According to optB88-vdW//rev-vdW-DF2, the reaction Rh(C2H4)2(Cp)* → Rh(C2H4)(Cp)* + C2H4* on Rh(111) precovered with 7.6 CO per nm² (1.57 nm² cell) (remark: the same calculation in rev-vdW-DF2 missed its lab check on clean surfaces' barriers) has an activation barrier from the adsorbed reactant of 2.17 eV and an energy of the transition state less that on the clean surface, both relative to the gas of -0.12 eV.

According to optB88-vdW//rev-vdW-DF2, the reaction Ru(EtCp)2* → Ru(EtCp)* + (EtCp)* on Al-terminated RuAl(100) precovered with 2.5 CH3 per nm² (1.61 nm² cell) (remark: the same calculation in rev-vdW-DF2 missed its lab check on clean surfaces' barriers; the saddle has no imaginary mode on a rigid slab; DFT didn't follow the whole path) has an activation barrier from the adsorbed reactant of 2.27 eV and an energy of the transition state relative to the gas-phase reactant of 1.02 eV.

At the optB88-vdW//rev-vdW-DF2 level, IrH(PF₃)₄* → Ir(PF₃)₄* + H* on Ir(111) already carrying 5.6 × 10¹⁴ NH/cm² (1.61 nm² cell) (remark: the same calculation in rev-vdW-DF2 missed its lab check on clean surfaces' barriers; the layer has a lower arrangement that the search missed; the search may have missed a lower arrangement of the layer) shows an activation barrier from the adsorbed reactant of 0.49 eV and an energy of the transition state relative to the gas-phase reactant of -0.54 eV.

According to optB88-vdW//rev-vdW-DF2, dissociation of adsorbed CH₃N into CH₂N* and H* on Al-terminated NiAl(100) (remark: the same calculation in rev-vdW-DF2 missed its lab check) has an activation barrier from the adsorbed reactant of 0.41 eV.